Simulation summary

According to r2SCAN with independent particles and HSE06's gap, at 589 nm, chalcopyrite silver aluminum sulfide has a birefringence Δn at 589 nm for a photon energy below the direct gap of 0.064 and a n at 589 nm (for ħω < direct Eg) of 2.36.
At the r2SCAN level, Lu3Y2Ge3 (space group Cmcm, No. 63) shows a net spin moment of 0.00 μ_B/atom.